Simulation summary

Within r2SCAN+D3(BJ)-ATM, the (11-20) surface of RbO3Br [R3m] (9.2 Å film) is found to have a theoretical E_g (direct) of 4.666 eV.
Within PBE+rVV10L, C54 TiGe2 [Fddd] is found to have a N(E) within ~0.2 eV of E_F of 0.356 states/eV per atom.